crystal	symmetry	case	functional	remark	defect formation enthalpy ΔHf [eV]
ScNbSi	P4/nmm	neutral niobium vacancy, 24-atom cell, from the pure elements	BEEF-vdW	doubtful: it includes the strain energy of another functional's geometry	2.16
Fe4RhPt	F-43m	neutral rhodium on the platinum site, 24-atom cell, from the pure elements	PBEsol	-	0.49